Computed values

- a shorted capacitor of polar (Pca21) Hf0.5Zr0.5O2 (001) between Mo(110) electrodes, 8 cation planes thick, ordered alloy, bcc Mo strained to fit the film, abrupt single-domain model, polarization counted from cubic fluorite, with W in place of all the outermost cations and 1 O added for each outermost cation at its top interface, at the bottom electrode: RPBE on r²SCAN+rVV10 geometries (remark: the same calculation in r2SCAN+rVV10 missed its lab check; includes any change in the interface's bonding) change in the electron barrier on polarization switching (pointing away from the electrode minus toward it) 0.14 eV
- ferroelectric Pca2_1 HfO2(111) film sandwiched between Ru(0001) electrodes under short-circuit conditions, 6 cation planes thick, hcp Ru strained to fit the film, abrupt single-domain model, polarization counted from cubic fluorite, with 1/2 O removed and 1/2 F added for each outermost cation at its top interface, at the bottom electrode: RPBE on r²SCAN+rVV10 geometries (remark: the same calculation in r2SCAN+rVV10 missed its lab check; includes any change in the interface's bonding) change in the electron barrier on polarization switching (pointing away from the electrode minus toward it) -0.25 eV
- a shorted capacitor of polar (Pca21) Hf0.5Zr0.5O2 (001) between W(110) electrodes, 8 cation planes thick, ordered alloy, bcc W strained to fit the film, abrupt single-domain model, polarization counted from cubic fluorite, with Nb in place of all the outermost cations and 1/2 O added for each outermost cation at its top interface, at the top electrode: RPBE on r²SCAN+rVV10 geometries (remark: the same calculation in r2SCAN+rVV10 missed its lab check; includes any change in the interface's bonding) change in the electron barrier on polarization switching (pointing away from the electrode minus toward it) 0.07 eV